Simulation summary

We ran optB86b-vdW on r²SCAN geometries on solute Pt atoms in MoP (molybdenum phosphide) (space group P-6m2) (rich limits set by the pure elements or spontaneous vacancies, ignoring other compounds) (remark: the same calculation in r2SCAN missed its lab check; this route is in doubt) and found that its equilibrium activation energy of diffusion by Mo vacancies, from its most stable site (Mo-rich) is 6.23 eV and its equilibrium activation energy of diffusion by Mo vacancies, from its most stable site (P-rich) is 4.38 eV.